{"compound": "(110) AgAu2Zn surface", "space_group": "P4/mmm", "system": "6.3 Å thin film", "method": "r²SCAN+D3(BJ)", "remark": "doubtful", "electronic DOS in a window of about ±0.2 eV centered on the Fermi energy [states/eV per atom]": 0.286}
{"compound": "Fe2Pd5", "space_group": "C2/c", "system": "(001) surface, 3.5 Å film", "method": "HSE", "electronic DOS in a window of about ±0.2 eV centered on the Fermi energy [states/eV per atom]": 0.276}
{"compound": "Bi2Nb4Si", "system": "(100) slab, film thickness ~10 Å, plane indexed on the ordered lattice, Ti replacing the outermost Nb atoms", "method": "HSE", "electronic DOS in a window of about ±0.2 eV centered on the Fermi energy [states/eV per atom]": 0.556}
{"compound": "(110) Co3Ti4W surface", "space_group": "P4/mmm", "system": "4.3 Å thin film", "method": "BEEF-vdW", "electronic DOS in a window of about ±0.2 eV centered on the Fermi energy [states/eV per atom]": 1.005}
{"compound": "FeNi5", "space_group": "P4/mmm", "method": "r²SCAN", "electronic DOS in a window of about ±0.2 eV centered on the Fermi energy [states/eV per atom]": 0.948, "spin polarisation near the Fermi level [%]": -72.42, "largest local magnetic moment (spin contribution) [Bohr magnetons]": 2.966}
{"compound": "(10-11) AlCo2Fe2 surface", "space_group": "R-3m", "system": "9.9 Å thin film", "method": "r²SCAN", "electronic DOS in a window of about ±0.2 eV centered on the Fermi energy [states/eV per atom]": 0.455, "spin polarisation near the Fermi level [%]": -37.85, "largest local magnetic moment (spin contribution) [Bohr magnetons]": 3.035}
{"compound": "(0001) AsFe3 surface", "space_group": "P6_3/mmc", "system": "4.2 Å thin film", "method": "BEEF-vdW", "electronic DOS in a window of about ±0.2 eV centered on the Fermi energy [states/eV per atom]": 1.229, "spin polarisation near the Fermi level [%]": -35.78, "largest local magnetic moment (spin contribution) [Bohr magnetons]": 2.535}
{"compound": "(11-20) BaCuSi surface", "space_group": "P-6m2", "system": "12.3 Å thin film", "method": "TM", "electronic DOS in a window of about ±0.2 eV centered on the Fermi energy [states/eV per atom]": 0.839}
{"compound": "Ti5Ni3", "space_group": "P4/mmm", "system": "(110) surface, 6.3 Å film", "method": "HISS", "electronic DOS in a window of about ±0.2 eV centered on the Fermi energy [states/eV per atom]": 0.621}
{"compound": "(110) CuMg3Sc4 surface", "space_group": "P4/mmm", "system": "11.5 Å thin film", "method": "GGA-PBEsol", "electronic DOS in a window of about ±0.2 eV centered on the Fermi energy [states/eV per atom]": 1.336}
{"compound": "MgPtIn", "space_group": "I4mm", "system": "(100) surface, 15.6 Å film", "method": "r²SCAN+SOC", "electronic DOS in a window of about ±0.2 eV centered on the Fermi energy [states/eV per atom]": 0.259}
{"compound": "Au2Al", "space_group": "Pnma", "system": "(001) surface, 13.3 Å film", "method": "r²SCAN+SOC", "electronic DOS in a window of about ±0.2 eV centered on the Fermi energy [states/eV per atom]": 0.315}
{"compound": "VPd", "space_group": "P4/mmm", "system": "(110) surface, 9.4 Å film", "method": "HSE", "electronic DOS in a window of about ±0.2 eV centered on the Fermi energy [states/eV per atom]": 0.829}
{"compound": "NpAsS", "space_group": "P4/nmm", "system": "(100) surface, 5.7 Å film", "method": "SOGGA", "electronic DOS in a window of about ±0.2 eV centered on the Fermi energy [states/eV per atom]": 2.107, "spin polarisation near the Fermi level [%]": 96.90, "largest local magnetic moment (spin contribution) [Bohr magnetons]": 3.566}
{"compound": "(110) Pt3V2 surface", "space_group": "I4/mmm", "system": "7.6 Å thin film", "method": "HSE", "electronic DOS in a window of about ±0.2 eV centered on the Fermi energy [states/eV per atom]": 0.735}
{"compound": "MnCu2Ga", "space_group": "Fm-3m", "system": "(110) surface, 8.3 Å film", "method": "r²SCAN", "electronic DOS in a window of about ±0.2 eV centered on the Fermi energy [states/eV per atom]": 0.378, "largest local magnetic moment (spin contribution) [Bohr magnetons]": 4.166}
{"compound": "Al3NiPtRu", "space_group": "P4mm", "method": "GGA-PBEsol", "electronic DOS in a window of about ±0.2 eV centered on the Fermi energy [states/eV per atom]": 0.293, "Hill-averaged shear modulus GH [GPa]": 92.37, "Young's modulus E in the Hill approximation [GPa]": 239.7, "elastic stiffness coefficient c11 [GPa]": 273.4, "elastic stiffness coefficient c12 [GPa]": 175.7, "elastic stiffness coefficient c13 [GPa]": 132.7}
{"compound": "As2PdZr", "system": "(100) slab, film thickness ~8 Å, plane indexed on the ordered lattice, Zn replacing the outermost Pd atoms", "method": "HSE", "electronic DOS in a window of about ±0.2 eV centered on the Fermi energy [states/eV per atom]": 0.387}
{"compound": "AuPt2", "system": "(0001) slab, ~14 Å thick ({111} of the parent cubic lattice), outermost Pt replaced by Pd", "method": "HLE17", "electronic DOS in a window of about ±0.2 eV centered on the Fermi energy [states/eV per atom]": 0.932}
{"compound": "As2In5P3", "space_group": "R-3m", "method": "BEEF-vdW", "electronic DOS in a window of about ±0.2 eV centered on the Fermi energy [states/eV per atom]": 0.488}
{"compound": "(11-20) SbSc2Se surface", "space_group": "P-6m2", "system": "3.9 Å thin film", "method": "r²SCAN", "electronic DOS in a window of about ±0.2 eV centered on the Fermi energy [states/eV per atom]": 0.610}
{"compound": "La3ZnIn2", "space_group": "P4/mmm", "system": "(110) surface, 5.3 Å film", "method": "HSE03+SOC", "remark": "doubtful", "electronic DOS in a window of about ±0.2 eV centered on the Fermi energy [states/eV per atom]": 0.863}
{"compound": "YbRu2Si2", "space_group": "I4/mmm", "system": "(100) surface, 6.2 Å film", "method": "r²SCAN", "remark": "doubtful", "electronic DOS in a window of about ±0.2 eV centered on the Fermi energy [states/eV per atom]": 1.963}
{"compound": "(001) AuP4Sn5 surface", "space_group": "I4/mmm", "system": "13.8 Å thin film", "method": "r²SCAN+SOC", "electronic DOS in a window of about ±0.2 eV centered on the Fermi energy [states/eV per atom]": 0.359}
{"compound": "(11-20) AlCoIr2 surface", "space_group": "P3m1", "system": "6.8 Å thin film", "method": "HSE", "electronic DOS in a window of about ±0.2 eV centered on the Fermi energy [states/eV per atom]": 0.365, "spin polarisation near the Fermi level [%]": 30.98, "largest local magnetic moment (spin contribution) [Bohr magnetons]": 2.164}
{"compound": "(110) Mo3V surface", "space_group": "Fm-3m", "system": "4.4 Å thin film", "method": "r²SCAN", "electronic DOS in a window of about ±0.2 eV centered on the Fermi energy [states/eV per atom]": 1.187}
{"compound": "(101) GaSiZr4 surface", "space_group": "P4/mcc", "system": "4.1 Å thin film", "method": "r²SCAN", "electronic DOS in a window of about ±0.2 eV centered on the Fermi energy [states/eV per atom]": 1.329}
{"compound": "MgSr5", "space_group": "R32", "method": "vdW-DF-C09", "electronic DOS in a window of about ±0.2 eV centered on the Fermi energy [states/eV per atom]": 1.045}
{"compound": "(110) AlGa2Ni3 surface", "space_group": "P4/mmm", "system": "6.1 Å thin film", "method": "r²SCAN", "electronic DOS in a window of about ±0.2 eV centered on the Fermi energy [states/eV per atom]": 0.593}
{"compound": "(10-10) Hg2U surface", "space_group": "P6/mmm", "system": "8.8 Å thin film", "method": "PBEsol+SOC", "electronic DOS in a window of about ±0.2 eV centered on the Fermi energy [states/eV per atom]": 1.992, "largest local magnetic moment (spin contribution) [Bohr magnetons]": 2.782, "magnitude of the largest atomic orbital magnetic moment [Bohr magnetons]": 2.110}
{"compound": "As2BaLaNi2", "space_group": "P-3m1", "method": "HSE", "electronic DOS in a window of about ±0.2 eV centered on the Fermi energy [states/eV per atom]": 0.261}
{"compound": "CaAuZn2", "system": "(010) film, about 10 Å thick (on the ordered crystal's own axes), with Li for the outermost Ca", "method": "HSE", "remark": "doubtful", "electronic DOS in a window of about ±0.2 eV centered on the Fermi energy [states/eV per atom]": 0.309}